[PBEsol] ordered Nb3In0.5Ga0.5 (Pm-3), +2.4% uniaxial strain along [111] (remark: doubtful: the cells may differ in a second way, such as a distortion that only some of them made, so their differences needn't come from the stated change): density of states within about 0.2 eV of the Fermi energy = 1.336 states/eV per atom, strain energy = 1.296 meV atom⁻¹
[PBEsol] Sn4CuPd2Ni (C2/m), +2.4% uniaxial strain along [001], other dimensions held: density of states within about 0.2 eV of the Fermi energy = 0.478 states/eV per atom, strain energy = 4.695 meV atom⁻¹, σ_uniaxial (tensile > 0) = 3.255 GPa
[rVV10] Ca2ZnIn2 (C2/m): density of states within about 0.2 eV of the Fermi energy = 0.581 states/eV per atom
[LDA] Al4AgCo2Ir (R-3m): density of states within about 0.2 eV of the Fermi energy = 0.623 states/eV per atom